Calculated properties

| crystal | space group | case | theory | remark | result |
|---|---|---|---|---|---|
| coherent epitaxial Zr layer on clean c-TaN(100) | - | - | rev-vdW-DF2 | the same calculation in r2SCAN+rVV10 missed its lab check on wetting; depends on the slab's thickness, as the crystal is unstable; a soft, vacancy-free slab, unlike the real crystal; the slab's layers can slide, which moves energies by 0.2 eV | energy per atom to add monolayer 1 from the unstrained bulk metal (negative if it wets) -0.55 eV; energy per atom to add monolayer 2 from the unstrained bulk metal 0.21 eV; change in surface energy from the first monolayer, against the bulk metal -0.92 J/m²; binding energy per atom of the first monolayer against free atoms (positive if bound) 6.90 eV |
| the aqueous cleavage of the Ti-N bond of Ti(OH)3-NHTi(OH)3 (a cluster model of the oxidised surface of a nitride of Ti) by HF2⁻ with NH4⁺ | - | 3 further explicit waters, etchant at 1 mol/L, its parts already together, a path on which the metal first binds the new group | ωB97M-V/C-PCM//B3LYP-D4 | this method missed its lab check; the change with temperature is unreliable; the metal has fewer neighbors than in many solids, so may react far more easily than its film; the metal may hold too few waters; ωB97M-V's barriers on metals are below measured ones; forms with a further bridge, which can be much lower, were left out | log10 of the Eyring rate per bond in s⁻¹ (80 °C, 1 mol/L of preassociated etchant) 7.4 |
| a-HfF4 | - | reaction HfBr2* + F* + HBr(g) → HfBr3* + HF(g) at a top Hf atom (originally bonded to 6 F), 1.39 nm² cell | RPBE//r2SCAN+rVV10 | not checked against measurements; a state may be metastable; one site of one small amorphous model | reaction energy of the ligand's uptake 0.63 eV |
| hydroxylated (101) face of α-cristobalite SiO2 with 4.9 OH nm⁻² present as single silanols | - | band of the bend of CH bonded to two C and Hf (the 4th highest in wavenumber of 5 such; 6 modes per cell) at the reacting site after the step O-H* + Hf(MeCp)2Me(OMe) → O-Hf(MeCp)2(OMe)* + CH4, 1.6 nm² cell | GGA-PBEsol | not checked against measurements; the product may have lower forms; rough, from few k-points | infrared intensity (per cell, summed over both in-plane directions) 150 km/mol |
| unsupported 10-cation-layer (110) slab cleaved from ferroelectric o-Hf0.5Zr0.5O2 (Pca21) | - | polar axis c, Hf and Zr in alternate planes, bare | r2SCAN on r2SCAN+rVV10 geometries | not checked against measurements | surface energy (mean of both faces) 1.7 J/m²; energy relative to the bulk monoclinic (P21/c) phase 451.8 meV per cation; energy of the crystal that it was cut from relative to the bulk monoclinic (P21/c) phase 55.3 meV per cation; magnitude of the difference between its faces' vacuum levels 0.01 eV |
| (0001)-oriented β-Si3N4 with 6.0 NH2 and 6.0 NH surface species per nm² | - | band of the Si-N stretch of NH2 bonded to Si (mixed with the motion of the slab's own bonds; skeletal bend at Si bonded to four N; 9 modes per cell), 1.5 nm² cell | r2SCAN+rVV10 | such values missed their lab check in r2SCAN+rVV10 | harmonic wavenumber (intensity-weighted mean) 827 cm-1; harmonic wavenumber with D in place of H 785 cm-1 |
| interstitial vanadium inside the layer in free-standing monolayer 2H-MoTe2 | - | - | r2SCAN+rVV10 | such values missed their lab check | transition level above valence band (+1/0) 0.55 eV; transition level below conduction band (+1/0) 0.62 eV; transition level relative to the vacuum level (+1/0) -4.52 eV; transition level above valence band (0/-1) 1.31 eV; transition level below conduction band (0/-1) -0.13 eV; transition level relative to the vacuum level (0/-1) -3.77 eV |
| AlSb | F-43m | interstitial Zn | r2SCAN+rVV10 with HSE06 band edges | a lower state may be missing; spin-orbit coupling matters here, and is left out | transition level above valence band (+1/0) 0.61 eV; transition level below conduction band (+1/0) 1.15 eV |
| CH3CHC(C)O adsorbate on Ru(10-15) | - | - | r2SCAN+rVV10//rev-vdW-DF2 | the same calculation in rev-vdW-DF2 missed its lab check | formation energy (against CH4(g), H2O(g) and H2(g)) 2.75 eV |
| Si(100)-(2×1) with every dimer capped by one OH and one H, the OH groups aligned on one side of the row | - | C atom (in CO2; bonded to 2 O, and to Si of the surface) of reacted CO2 (inserted into a surface Si-Si bond), coverage 0.85 per nm² | r2SCAN ΔSCF on r2SCAN+rVV10 geometries | not checked against measurements; other products may be lower | initial-state part of the C 1s shift (relative to C bonded to 2 O in gaseous CO2) -1.37 eV |
| CH3CH(CH3)NCHCNC(CH3)CH3 adsorbate on NiSi2(111), Si-terminated | - | - | rev-vdW-DF2 | - | net Bader charge on the adsorbate -2.19 e; work function change on adsorption (one adsorbate per 1.54 nm²) -0.80 eV; highest harmonic wavenumber of the adsorbate 3022 cm-1 |
| the gas-phase reaction Hf(NMe2)3(OH) → Hf(NMe2)3 + OH | - | - | a collision-limit estimate on ωB97M(2)//PBE0-D3(BJ) | not checked against measurements | log10 of an upper bound on the high-pressure rate constant in s⁻¹ (200 °C) -44.4; log10 of an upper bound on the high-pressure rate constant in s⁻¹ (300 °C) -33.8; log10 of an upper bound on the high-pressure rate constant in s⁻¹ (400 °C) -26.3 |
| decomposition of adsorbed MoO(OH)Br2 to adsorbed MoOBr2 and OH over the Mo/N-terminated (001) surface of β-Mo2N | - | - | harmonic transition-state theory on r2SCAN+rVV10//rev-vdW-DF2 | the same calculation in rev-vdW-DF2 missed its lab check on barriers | log10 of the forward rate constant in s⁻¹ (200 °C) 2.6; log10 of the forward rate constant in s⁻¹ (300 °C) 4.5; log10 of the forward rate constant in s⁻¹ (400 °C) 5.8; log10 of the backward rate constant in s⁻¹ (300 °C, per site at unit coverages) 12.0 |
| H-covered Si(001)-2×1 | - | reaction Ge2H6(g) + H* → GeH3* + GeH4(g) (exchange with a surface group; the molecule's Ge atom gives one of its own H atoms to the leaving group, and takes the surface's) at a surface Ge atom next to Si, 2.36 nm² cell | transition-state theory on rev-vdW-DF2//r2SCAN+rVV10 | not checked against measurements | log10 of the rate constant of crossing the barrier in s⁻¹ (from the adsorbed state, 800 °C) 7.4 |
| dissociation step *CHC(CH)OH → *CHCOH + *CH on the (111) facet of Ni | - | - | r2SCAN+rVV10//rev-vdW-DF2 | not checked against measurements | reaction energy (each species adsorbed separately) -0.04 eV |
| supported Co_3 cluster on a graphene sheet | - | lowest form found, unreacted with the surface | rev-vdW-DF2 | the same calculation in r2SCAN+rVV10 missed its lab check | binding energy per atom against isolated adatoms (positive if bound) 1.24 eV; energy to detach one atom as an isolated adatom 1.96 eV; energy per atom relative to the bulk metal 2.77 eV; binding energy per atom against free atoms (positive if bound) 2.40 eV |
| fluorinated (111)-oriented slab of bixbyite In2O3 with 3.4 × 10¹⁴ fluorine atoms per cm² | - | reaction In(NMe2)2* + F* + Ga(NMe2)3(g) → In(NMe2)3* + GaF(NMe2)2(g) at a top In atom (originally bonded to 3 O and 3 F), 1.78 nm² cell | r2SCAN+rVV10 | not checked against measurements; a state may be metastable | reaction energy of the ligand's uptake 0.70 eV |
| free pair of neutral lithium and cesium atoms | - | lowest electronic state found, spin-unrestricted | scalar-relativistic MP2 | less sure, as one determinant describes the pair poorly; unlike r2SCAN's | net number of unpaired spins (2 Å apart) 0.00 |
| amorphous In-Ga mixed oxide with a molar In-to-Ga ratio of 3:1 | - | O atom (bonded to 2 In and 1 Ga; 3.54 Å from the defect) at interstitial H (charge -1; as a hydroxyl; nearest metals In at 2.7 Å, In at 2.7 Å, In at 2.7 Å, Ga at 2.8 Å and In at 3.2 Å) | r²SCAN | not checked against measurements; a learned potential made the glass; metals trap two of the electrons, and in HSE06 such forms are almost never as stable as charge +1; includes a lasting rearrangement of the glass; without the cell's charged background, about 0.2 eV higher per unit of positive charge; with the core hole its sign may differ | initial-state O 1s binding-energy shift (relative to its element's mean in the defect-free film) 0.14 eV; initial-state O 1s binding-energy shift (relative to the same atom without the defect) 0.10 eV |
| the gas-phase dissociative electron attachment e⁻ + AlMe2(vinyl) → AlMe2⁻ + C2H3 | - | - | CCSD(T)//ωB97X-D3(BJ) | not checked against measurements | thermochemical threshold energy at 0 K 2.97 eV |
| 2H-WSe2 | - | substitutional Nb impurity at the W site | r2SCAN+rVV10 with HSE06 band edges + a hydrogenic model with r2SCAN's band mass | less sure for a partly filled d or f shell; this method missed its lab check | transition level above valence band (0/-1) 0.09 eV; transition level below conduction band (0/-1) 1.41 eV |
| bare W(110) versus amorphous TiO2 with 4.1 OH per nm² | - | initial uptake of tetrakis(dimethylamido)hafnium after the inhibitor trimethoxy(propyl)silane (100 Pa; a full layer wherever it stays), precursor at 10 Pa | transition-state theory on r2SCAN+rVV10 (no better than guessing on published processes) | this method missed its lab check on sticking probabilities; first steps on ideal surfaces, not a film's selectivity; one patch of a glass that a learned potential made; this approach missed its lab check on selectivity; uptake on TiO2 is rough | log10 of the uptake rate on W(110) over that on TiO2 (150 °C) -6.7 |
| the reaction HCN* → CH* + N* on Co(0001) | - | - | harmonic transition-state theory on rev-vdW-DF2 | this method missed its lab check on barriers | log10 of the forward rate constant in s⁻¹ (200 °C) 0.3; log10 of the forward rate constant in s⁻¹ (300 °C) 2.5; log10 of the forward rate constant in s⁻¹ (400 °C) 4.1; log10 of the backward rate constant in s⁻¹ (300 °C, per site at unit coverages) 2.2; log10 of the reaction probability per collision from the gas (300 °C) 0.0 |
| Pd3Bi | Pmma, No. 51 | r2SCAN structure, axes c < b < a | r2SCAN + Boltzmann transport with a constant mean free path | this method missed its lab check | apparent carrier density from the size of the mean Hall coefficient at 295 K 2.62 ×10²² cm⁻³; Hall mobility at 295 K per nm of mean free path 1.25 cm²/(V s) |
| amorphous InGaZnO4 | - | O atom (neighbours Zn at 2.05 Å (which has 4 O), In at 2.14 Å (5 O), In at 2.17 Å (6 O), In at 2.43 Å (5 O); 2.58 Å from the defect) at an O vacancy (charge +1; the missing O was bonded to 1 In, 1 Ga and 1 Zn; nearest metals In at 1.9 Å, Zn at 2.1 Å, Ga at 2.3 Å, In at 3.0 Å and In at 3.4 Å) | HSE06 on r2SCAN geometries | not checked against measurements; a learned potential made the glass; it may ionize in a larger cell; this form is never the stable one in HSE06 | isotropic ¹⁷O hyperfine coupling -59.6 MHz; principal ¹⁷O hyperfine value (smallest in size) -49.3 MHz; principal ¹⁷O hyperfine value (middle in size) -49.9 MHz; principal ¹⁷O hyperfine value (largest in size) -79.7 MHz |
| gaseous AlF3(C2H4) | - | name: (ethylene)trifluoroaluminium | B2GP-PLYP-D3(BJ)//ωB97X-D3(BJ) | not checked against measurements | vertical ionization energy 12.51 eV; adiabatic ionization energy (the cation is in loosely held pieces) 10.54 eV; adiabatic electron affinity (the anion is rearranged) 1.36 eV; anion vertical detachment energy (the anion is rearranged) 2.73 eV |
| a Si dangling bond (backed by three C) near the interface of SiO2 on the polar faces of 4H-SiC | - | 0.8 Å into the 4H-SiC from interface 1, the Si face, (0001), of 4H-SiC against SiO2, total charge 0, reaction: Si-H → bare Si + H in a nearby bond | HISS | one path at one site in one model; the bonds that change differ from those named; an end point may not be fully relaxed; a lower spin state wasn't relaxed; the same calculation in HSE06 missed its lab check | energy of the transition state relative to the neutral passivated site alone 4.23 eV |
| substitutional Cl on the O site in amorphous In-Ga-O (In:Ga = 2:1) | - | at an O site originally bonded to In at 2.16 Å, In at 2.17 Å, In at 2.25 Å, In at 2.30 Å | HSE | a learned potential made the glass; not checked against measurements; one site in one model; may include the glass's own relaxation | transition level below conduction band (+1/-1) -1.22 eV |
| amorphous Al2O3 with 7.2 F atoms/nm² | - | surface F atom (bonded to 2 Al; 0.1 Å above the adsorbate-free surface's top heavy atom) beside intact adsorbed TaCl5, coverage 0.90 per nm² | r2SCAN on r2SCAN+rVV10 geometries | one small patch, and a learned potential made the glass; the surface is metastable, as it has a lower form; a bond of the surface opens | Bader charge of F (ground state) -0.87 e; Bader charge of F (with the core hole, counting its charge) -0.03 e |
| a free-standing (110) film of 8 cation layers cut from cubic (fluorite, Fm-3m) CeO2 | - | with 2 × (O replaced by NH) on each face per 42 Å² cell | one-shot HSE06 on r2SCAN+rVV10 orbitals and geometries | not checked against measurements; sensitive to the arrangement of H; one-shot gaps come out too wide in this compound; the k-mesh can miss a band edge | electron affinity (from the bulk band edge, mean of both faces) 1.61 eV |
| F-covered W(110) at a coverage of 28.3 F atoms/nm², starting from the clean surface | - | removal of one surface atom as WF4(g), 0.85 nm² cell | RPBE//r2SCAN+rVV10 | not checked against measurements; a rebuilt layer, which a real surface needn't reach; an upper bound | removal energy (at the easiest site found, with any ligands taken from the surface) 1.16 eV |
| free pair of neutral neon and sulfur atoms | - | lowest electronic state found, spin-unrestricted | scalar-relativistic PBE0 | unlike r2SCAN's | net number of unpaired spins (0.15 Å apart) 0.00; net number of unpaired spins (0.2 Å apart) 0.00; net number of unpaired spins (0.25 Å apart) 0.00; net number of unpaired spins (1.8 Å apart) 0.00 |